Simulation summary

Calculations on an O vacancy holding one H in amorphous In-W oxide (In:W = 5:1) (charge 0, with H bonded to In at 1.90 Å, W at 1.96 Å, and 2.47 Å from the nearest O) with r2SCAN (remark: a learned potential made the glass) yield a Bader charge of H of -0.48 e.